Calculated properties

Q: What does DFT-PBEsol give for GeSi4Sn (space group Imm2, #44) (+1% (001) biaxial strain)?
A: The calculated lowest direct band-gap energy E_dir is 0.195 eV.

Q: What does HSE06@PBE give for Mo3Se8W (space group P-6m2, #187)?
A: The calculated lowest direct band-gap energy E_dir is 1.938 eV.

Q: What does GW (G0W0 from PBE) give for HfO4Zr (space group P-4m2, #115) (+2.4% (001) biaxial strain)?
A: The calculated lowest direct band-gap energy E_dir is 5.411 eV.

Task: estimate the DFT-PBE result for GeSiO4 (space group C2) (-0.8% biaxial strain in the (001) plane).
Answer: calculated lowest direct band-gap energy E_dir 4.119 eV

Q: What does GW (G0W0 from PBEsol) give for MgY2S4 (space group P-6m2) (on the lattice of MgY2Se4)?
A: The calculated lowest direct band-gap energy E_dir is 3.423 eV.

Task: estimate the GW (G0W0 from PBE) result for wurtzite BeSe (+3% biaxial (0001) strain at constant perpendicular cell length).
Answer: calculated lowest direct band-gap energy E_dir 4.926 eV
Experimentally, unstrained BeSe (zincblende, F-43m) has a smallest direct gap of 5.5 eV (direct gap at zone centre).

Task: estimate the PBE0@PBE result for a sheet of SnSSe.
Answer: calculated lowest direct band-gap energy E_dir 1.925 eV

Task: estimate the DFT (LDA) result for In3GaSe3S (space group P3m1).
Answer: calculated lowest direct band-gap energy E_dir 0.303 eV